Y5Cd (space group P4/mmm) by DFT (r2SCAN) → bulk modulus B0 41 GPa
AuAlSeS (space group Cm) by MACE-MPA-0 (machine-learned potential) → bulk modulus B0 71 GPa